Computed values

When SnGe [F-43m] (at 3 GPa) is calculated with DFT-PBE (remark: without LO-TO splitting), the highest Γ-point phonon frequency is 235 cm⁻¹.